{"formula": "Be-doped polar orthorhombic ZrO2 (Pca2₁) with Be on 3.12% of cation sites and charge-compensating vacancies on 1.56% of O sites", "case": "(001) film, 0% epitaxial strain, one Zr31BeO63 SQS supercell", "xc": "r2SCAN+rVV10", "remark": "not checked against measurements", "lattice constant a [Å]": 5.270, "lattice constant b [Å]": 5.077, "lattice constant c [Å]": 5.074}
{"formula": "Ge(001)–SiO2 interface", "case": "O atom (bonded to 2 Si at 1.61 to 1.63 Å with an angle of 131°; 1.1 Å into the amorphous SiO2 from the interface) in a stack", "xc": "r2SCAN ΔSCF on HSE06 geometries", "remark": "atoms' shifts narrowly missed their lab check; one small model of the interface", "core-level O 1s binding-energy shift (relative to the mean line inside the amorphous SiO2) [eV]": -0.56}
{"formula": "diamond cubic Si", "sg": "Fd-3m", "case": "interstitial C next to interstitial O, charge 0, atom: C with 3 Si at 1.76 to 1.78 Å, part of the defect", "xc": "HSE06 ΔSCF on r2SCAN geometries", "remark": "such values missed their lab check; one k-point can split like atoms by about 0.3 eV", "core-level C 1s binding-energy shift (relative to C on Si's site at charge 0) [eV]": -2.86}
{"formula": "reaction Al(N(CH3)2)3Cl* → Al(N(CH3)2)2Cl* + N(CH3)2* on Al-terminated γ-TiAl(110)", "xc": "RPBE//rev-vdW-DF2", "remark": "this method puts whole depositions too far uphill", "reaction energy (each species adsorbed separately) [eV]": -0.68}
{"formula": "rutile TiO2 with 1 Si for Ti in 8 formula units", "case": "(110) film at -2% biaxial strain, space group C2/m", "xc": "HSE06 on r2SCAN+rVV10 geometries", "remark": "not checked against measurements; for one orientation of the dopants", "calculated band gap [eV]": 3.5}
{"formula": "vacuum-separated ZrO2 (001) slab containing 6 cation layers and constructed from the monoclinic structure (space group P21/c)", "case": "surface oxygen replaced by fluorine (2 F per O), 2 O exchanged per side per 27 Å²", "xc": "r2SCAN+rVV10", "remark": "not checked against measurements; the k-mesh can miss a band edge", "ionisation energy (mean of both faces) [eV]": 9.42, "electron affinity (mean of both faces) [eV]": 5.12, "calculated band gap (counting any surface states) [eV]": 4.3}
{"formula": "vanadium–rubidium neutral-atom pair in isolation", "case": "lowest electronic state found, classical scattering, repulsive part of the potential, V projectile on a stationary Rb target, lab-frame energy", "xc": "scalar-relativistic r2SCAN", "remark": "not checked against measurements", "nuclear stopping cross section (at 160 eV) [eV Å²]": 306, "nuclear stopping cross section (at 479 eV) [eV Å²]": 556, "nuclear stopping cross section (at 1596 eV) [eV Å²]": 960, "nuclear stopping cross section (at 4788 eV) [eV Å²]": 1410}
{"formula": "otherwise H-covered AlN(0001)", "case": "reaction NH2* + H* → NH3(g) (recombinative desorption) at two neighbouring top atoms (Al-NH2 and Al-H), H on three top atoms in four, 1.00 nm² cell", "xc": "HSE06-D3(BJ)//r2SCAN+rVV10", "remark": "its k-points omit Γ, so the gap may be too wide; the surface rearranged as it relaxed", "lowest unoccupied level of the slab (after the step, with any gaseous product gone, relative to vacuum) [eV]": -3.94}
{"formula": "chlorine substituting for oxygen in amorphous indium gallium zinc oxide (In:Ga:Zn = 1:1:2)", "case": "at an O site with original Zn–O bonds of 1.97 and 2.07 Å and In–O bonds of 2.13 and 2.29 Å", "xc": "HISS", "remark": "a learned potential made the glass; not checked against measurements; one site in one model", "reaction energy of filling the O vacancy (negative if favourable) (from ½Cl2, charge 0 when empty and +1 when filled, Fermi level at the conduction band minimum) [eV]": -1.73, "reaction energy of filling the O vacancy (negative if favourable) (from ½Cl2, charge +2 when empty and +1 when filled, Fermi level at the conduction band minimum) [eV]": -3.31}
{"formula": "gaseous MeNO2⁻", "case": "doublet, anion of: nitromethane", "xc": "ωB97X-D3(BJ)", "zero-point energy [eV]": 1.297, "lowest harmonic wavenumber [cm-1]": 204, "highest harmonic wavenumber [cm-1]": 3140}
{"formula": "Ta(NtBu)(NEt2)3 adsorbed on fluorinated α-Al2O3(0001), with 15.3 bridging F per nm²", "case": "molecular adsorption, coverage 0.73 nm⁻²", "xc": "r2SCAN+rVV10", "net Bader charge on the adsorbate [e]": 0.05, "vacuum level shift on adsorption [eV]": -0.06}
{"formula": "gas-phase reaction CH2F2 → CHF + HF", "xc": "transition-state theory on PBE0-D3(BJ) with Lindemann falloff", "remark": "the same calculation in ωB97M-V missed its lab check on main-group rates; the saddle lies below the separated products", "log10 of the rate constant in s⁻¹ (300 °C, in 100 Pa of N2)": -18.1}
{"formula": "a-In-Zn-O (cation ratio In:Zn = 1:3)", "case": "O atom (bonded to 5 Zn; to 4 Zn without the defect; 3.75 Å from the defect) at interstitial H (charge -1; as a hydroxyl; nearest metals Zn at 2.2 Å, Zn at 2.4 Å, Zn at 2.4 Å, Zn at 2.4 Å and Zn at 2.4 Å)", "xc": "r2SCAN", "remark": "such values missed their lab check; a learned potential made the glass; it may ionize in a larger cell; metals trap two of the electrons, and in HSE06 such forms are almost never as stable as charge +1", "quadrupole coupling C_Q of ¹⁷O [MHz]": 2.63, "field-gradient asymmetry η": 0.58}
{"formula": "B2 AuZn", "sg": "Pm-3m", "xc": "r2SCAN", "remark": "not checked against measurements; the lattice has imaginary phonons at 295 K in one or more functionals", "squared Drude plasma energy [eV²]": 93.3}
{"formula": "Si vacancy with added 4 H near the interface of nitrided SiO2 on 4H-SiC(11-20)", "case": "interface 1, 2.2 Å inside the 4H-SiC", "xc": "r2SCAN", "remark": "one site in one model; this method missed its lab check", "N-H bond length (charge state 0) [Å]": 1.013, "harmonic N-H stretch wavenumber (charge state 0) [cm-1]": 3535, "anharmonic N-H stretch wavenumber (charge state 0) [cm-1]": 3390, "harmonic N-D stretch wavenumber (charge state 0) [cm-1]": 2583, "anharmonic N-D stretch wavenumber (charge state 0) [cm-1]": 2505}
{"formula": "Al-terminated L12 Al3Sc(100) with a flat, clean surface", "case": "primitive surface cell", "xc": "r2SCAN", "relaxation of the top interlayer spacing (negative if it contracts) [%]": 1.2}
{"formula": "m-hafnia", "case": "Se_O defect, O site type: 4 × Hf at mean 2.20 Å, spin polarization 0 μB at q = +4 and 1 μB at q = +3, metastable minimum used for q = +3", "xc": "HISS", "remark": "it has rearranged away from the named sites; one charge is never the lowest (negative U); an unsure charge correction; such values missed their lab check", "vertical emission energy if radiative (electron capture at charge +4) [eV]": 1.19, "vertical photoionization energy (electron release from charge +3) [eV]": 5.73}
{"formula": "sphalerite-type AlN with Zn and Ta occupying 33.3% and 16.7% of the cation sublattice, respectively", "case": "no applied stress, one SQS realization with cell contents Al24Zn16Ta8N48", "xc": "HSE06 on r2SCAN+rVV10 geometries", "remark": "this method missed its lab check", "calculated band gap (counting any defect levels) [eV]": 1.5}
{"formula": "CCN adsorbed on the Si-terminated Mo3Si(110) surface", "xc": "rev-vdW-DF2", "remark": "this method missed its lab check", "formation energy (against CH4(g), NH3(g) and H2(g)) [eV]": 3.97}
{"formula": "sphalerite-type GaN with Zn and Si occupying 12.5% and 12.5% of the cation sublattice, respectively", "case": "no applied stress, one SQS realization with cell contents Ga36Zn6Si6N48", "xc": "r2SCAN+rVV10", "remark": "not checked against measurements", "energy relative to the wurtzite phase [meV per formula unit]": -28.1}
{"formula": "the gas-phase reaction Bi(NHMe)3 → Bi(NHMe)2 + NHMe", "xc": "PBE0-D3(BJ)", "remark": "not checked against measurements", "bond dissociation enthalpy at 298 K [kJ/mol]": 205.9, "reaction entropy at 298 K and 1 bar [J/(mol K)]": 180}
{"formula": "disilicon dinitride oxide", "sg": "Cmc2_1", "case": "Zn_Si defect", "xc": "HSE06", "remark": "a charge may not be stable", "highest stable charge [e]": 2}
{"formula": "a (110) superlattice of perovskite SrTiO3 and BaZrO3", "case": "3 and 1 cation planes in turn, stress-free, space group Pmc21, pseudocubic axes a ≤ b", "xc": "PBEsol", "remark": "the same calculation in r2SCAN+rVV10 missed its lab check; the cell is polar, so this may be a frozen ferroelectric's response; its symmetry isn't settled; omits the quantum motion that keeps real SrTiO3 non-polar", "soft-mode frequency along a [cm-1]": 32, "soft-mode frequency along b [cm-1]": 32, "soft-mode frequency along c [cm-1]": 141, "soft-mode share of the ionic permittivity along a": 0.45, "soft-mode share of the ionic permittivity along b": 0.45, "soft-mode share of the ionic permittivity along c": 0.33}
{"formula": "excess Sb atom in non-crystalline Si3N4", "case": "total cell charge +2, mean over cells of the lowest-energy site", "xc": "r2SCAN", "remark": "a learned potential made the glass; the guest binds to a flaw of the glass in some cells", "Bader charge of Sb [e]": 1.17, "net spin moment [μB]": 1}
{"formula": "Si40C44H60 model of a-SiC:H at 42 at% H", "case": "one Ar atom", "xc": "r2SCAN on r2SCAN+rVV10 geometries", "remark": "not checked against measurements; the glass is a bond-switching model; in some cells the top is approximate, as no saddle converged", "barrier to permeation (highest point of the easiest path through the glass, relative to the free gas, median over 5 cells) [eV]": 2.44, "barrier to diffusion (highest point of the easiest path through the glass, relative to the lowest site, median over 5 cells) [eV]": 2.03}
{"formula": "ZB indium(III) arsenide", "case": "B_As defect", "xc": "HSE06", "remark": "a further charge may be stable; a charge may not be stable; this method missed its lab check", "lowest stable charge [e]": -2}
{"formula": "reduced-density amorphous InGaZnO4 (ρ = 4.75 g cm⁻³)", "case": "Ga atom (with a share of the trapped electrons; neighbours O at 1.84, 1.93 and 1.95 Å; nearest metal Zn at 2.40 Å; 3.74 Å from the defect) at an O vacancy holding one H (charge -1; as H on metal; the missing O was bonded to 1 Ga and 3 Zn; nearest metals Ga at 1.7 Å, Zn at 1.8 Å, Zn at 2.1 Å, Ga at 3.7 Å and In at 3.7 Å)", "xc": "r2SCAN", "remark": "such values missed their lab check; a learned potential made the glass; it may ionize in a larger cell; metals trap two of the electrons, and in HSE06 such forms are almost never as stable as charge +1", "quadrupole coupling C_Q of ⁷¹Ga [MHz]": 29.5, "field-gradient asymmetry η": 0.73}
{"formula": "gaseous TaO2Cl", "case": "name: chlorodioxotantalum", "xc": "ωB97M-V//ωB97X-D3(BJ)", "remark": "not checked against measurements", "vertical ionization energy [eV]": 10.82, "adiabatic ionization energy [eV]": 10.49, "vertical electron affinity [eV]": 2.62, "adiabatic electron affinity [eV]": 2.77, "anion vertical detachment energy [eV]": 2.98}
{"formula": "amorphous hydrogenated silicon carbonitride (a-SiCN:H) containing 39 at.% hydrogen (Si36N22C28H54 model)", "case": "reaction Si-N + HF → Si-F + H-N of one molecule with one Si-N bond, a single 1.73 Å bond taken as typical, Si under attack has 1 Si–H and 3 Si–N bonds, leaving N bridges 3 Si with angles of 100° and 131° to the attacked bond", "xc": "r2SCAN+rVV10", "remark": "the glass is a bond-switching model", "zero-point correction to the energy of the molecule beside the bond before it reacts (relative to the free gas and the empty glass) [eV]": 0.07}
{"formula": "gaseous C(OH)", "case": "name: hydroxocarbon", "xc": "ωB97M-V//ωB97X-D3(BJ)", "ground-state spin multiplicity": 2}
{"formula": "amorphous Si3N4 slab terminated by NH2 (4.3 nm⁻²) and NH (4.3 nm⁻²)", "case": "C atom (in CH3; bonded to 3 H, and to Si of the surface) of reacted InMe3 (split into C2H6In (on N) and CH3 (on Si)), at a coverage of 0.86/nm²", "xc": "r2SCAN ΔSCF on r2SCAN+rVV10 geometries", "remark": "its lab check passed, but had no case like this; one small patch, and a learned potential made the glass; the surface is metastable, as it has a lower form; other products may be lower", "core-level C 1s binding energy (from the vacuum level of the adsorbate-free surface, calibrated to one measured line) [eV]": 288.27}
{"formula": "an extra Cu atom in amorphous GeO2", "case": "charge 0, mean over cells' lowest sites", "xc": "HSE06 on r2SCAN geometries", "remark": "not checked against measurements; a learned potential made the glass", "solution energy (against a free Cu atom) [eV]": -1.74}